First-principles data

Formula	Space group	System	Theory	Result
2H-MoS2	P63/mmc	Se on S's site next to W on Mo's site	r2SCAN meta-GGA	binding energy (positive if they attract) (Se_S(0) + W_Mo(0) → Se_S–W_Mo(0)) -0.03 eV
wurtzite ZnO	P63mc	Ga on Zn's site next to interstitial H	HSE06 hybrid DFT	binding energy (positive if they attract) (Ga_Zn(+1) + H_i(+1) → Ga_Zn–H_i(+2)) -0.53 eV